First-principles data

* a-InGaZnO4 (cooling rate 3 K/ps), Zn atom (bonded to 4 O at 1.99 to 2.14 Å), quenched structure 2, no defects: DFT (r2SCAN) (remark: such values missed their lab check; a learned potential made the glass) zinc-67 quadrupolar coupling C_Q -6.8 MHz, quadrupolar asymmetry parameter η_Q 0.69